Computed values

Task: estimate the r2SCAN result for elpasolite K2LiScF6 (space group Fm-3m, cubic).
Answer: field gradient Vzz (K) 0.00 ×10²¹ V/m², field gradient Vzz (Li) 0.00 ×10²¹ V/m², field gradient Vzz (Sc) 0.00 ×10²¹ V/m², field gradient Vzz (F) 2.42 ×10²¹ V/m² and field gradient's asymmetry (F) 0.00

Task: estimate the r2SCAN+rVV10 result for C14H20N2NiO8S2 (space group P-1).
Answer: electron mass (at 12° from a) 2.4 m_e, electron mass (at 28° from the normal to the ac plane) 4.4 m_e and electron mass (at 7° from [01−1]) 8.7 m_e

Task: estimate the r2SCAN result for FeRh4Ga3 (space group P4/mmm, tetragonal).
Answer: nearest neighbours (Rh–Ga) 2.59 Å and nearest neighbours (Fe–Rh) 2.60 Å

Q: What does r2SCAN give for La2Au4GaSn3 (space group P-4m2, tetragonal)?
A: The calculated band gap is 0.00 eV.